crystal; symmetry; case; method; theoretical E_g [eV]
YScIrNi intermetallic; F-43m; (1 1 0) surface plane, 4.6 Å slab; GGA-PBEsol; 0.0
zirconium titanium iodide (ZrTiI₄); Cm; sheet, layer count 1; HSE06+D3; 0.5
magnesium rhodium germanide (Mg₂Rh₃Ge₂); R-3m; (10-11) surface plane, 7.2 Å slab; HSE06 hybrid DFT; 0.0
Li₂PtAl intermetallic; F-43m; (1 1 0) surface plane, 6.4 Å slab; HSE06 hybrid DFT; 0.0